Simulation summary

splitting of an adsorbed CCCC molecule into 2 C2 adspecies on Al/Rh-terminated RhAl(110) by r2SCAN+rVV10//rev-vdW-DF2 (remark: the same calculation in rev-vdW-DF2 missed its lab check) => activation barrier from the adsorbed reactant 1.28 eV
loss of one H atom from adsorbed CH2C(N)NH to the Ni/Si-terminated NiSi(111) surface, leaving CH2C(N)N* and H* by optB88-vdW//rev-vdW-DF2 (remark: the same calculation in rev-vdW-DF2 missed its lab check; the surface itself rearranges) => activation barrier from the adsorbed reactant 1.50 eV
loss of one I atom from adsorbed SiI3OH to the surface, forming SiI2OH* and I*, on Si-terminated MoSi2(112) in the tetragonal phase by RPBE//rev-vdW-DF2 (remark: the reactant is unbound in this method, so this means little) => activation barrier from the adsorbed reactant 0.30 eV
formation of MoO2(NH)* and Br* from MoO2(NH)Br* on the Mo/N-terminated β-Mo2N(001) slab by rev-vdW-DF2 (remark: this method missed its lab check; the program warned about an electronic state) => activation barrier from the adsorbed reactant 0.08 eV
elementary step Al(N(CH3)2)2I* → Al(N(CH3)2)I* + N(CH3)2* on the Al termination of γ-TiAl(110) by r2SCAN+rVV10//rev-vdW-DF2 (remark: the same calculation in rev-vdW-DF2 missed its lab check; the slab's lower magnetic state isn't used) => activation barrier from the adsorbed reactant 0.85 eV, energy of the transition state relative to the gas-phase reactant -2.25 eV
the reaction HCOOH* → HCO* + OH* on Rh(111) precovered with 3.0 CH2CHCH2 per nm², 1.01 nm² cell by rev-vdW-DF2 (remark: this method missed its lab check on clean surfaces' barriers) => activation barrier from the adsorbed reactant 0.24 eV, reverse activation barrier from the separately adsorbed products 0.48 eV, energy of the transition state less that on the clean surface, both relative to the gas -0.07 eV
reaction Al(C2H5)2(MeCp)* → Al(C2H5)(MeCp)* + C2H5* on Al/Sc-terminated Al3Sc(111) by optB88-vdW//rev-vdW-DF2 (remark: the same calculation in rev-vdW-DF2 missed its lab check) => activation barrier from the adsorbed reactant 0.53 eV, energy of the transition state relative to the gas-phase reactant -1.23 eV
SiF4* → SiF3* + F* on the Si-terminated CoSi2(111) surface by optB88-vdW//rev-vdW-DF2 (remark: the same calculation in rev-vdW-DF2 missed its lab check) => activation barrier from the adsorbed reactant 1.07 eV, energy of the transition state relative to the gas-phase reactant 0.79 eV